Simulation summary

compound	symmetry	system	measured	theory	result
O1-nickel dioxide	P-3m1	+1.6% strain along [1-100], no Poisson relaxation	-	HSE06+D3	minimum optical phonon frequency ω_min at the Γ point (imaginary modes negative) 567.2 1/cm
Cd3Hg3Se5Te	P3m1	-	-	N12	minimum optical phonon frequency ω_min at the Γ point (imaginary modes negative) 18.94 1/cm
wurtzite gallium arsenide	-	-	GaAs (F-43m): thermal conductivity 46 W/(m K) (typical value), thermal conductivity 0.46 W/(cm K), or 46 W/(m K) (300 K); GaAs (zincblende, F-43m): thermal conductivity 0.45 W/(cm K)	DFT-PBEsol	minimum optical phonon frequency ω_min at the Γ point (imaginary modes negative) 54.06 1/cm; directionally averaged lattice thermal conductivity κL at 300 K 31.95 W/(m·K); lattice thermal conductivity perpendicular to the c axis at 300 K 31.87 W/(m·K); c-axis lattice thermal conductivity at 300 K 32.09 W/(m·K); κl,avg (300 K, no isotope scattering) 32.49 W/(m·K)
Y2MgAl	P4/mmm	-	-	DFT-PBEsol	minimum optical phonon frequency ω_min at the Γ point (imaginary modes negative) 112.6 1/cm; phonon resistivity ρph perpendicular to c at T = 300 K 45.39 uOhm cm; c-axis ρe-ph at 300 K 39.91 uOhm cm; electron-phonon coupling constant λ 0.294; mean free path of electrons at 300 K 6.087 nm